Calculated properties

crystal & symmetry & case & functional & remark & density of states within about 0.2 eV of the Fermi level [states/eV per atom] \\
\hline
trigonal niobium tantalum carbide (NbTaC) & #156 & (112̄0) slab, 4.7 Å slab & DFT (LDA) & - & 0.852 \\
MnFe intermetallic & - & (101)-oriented film, around 8 Å thick, {111} surface in the parent cubic setting, substitutional Pd on the outermost Mn sites & DFT-PBEsol & doubtful: the cells may be in different spin or electronic states, so their differences needn't come from the stated change & 1.202 \\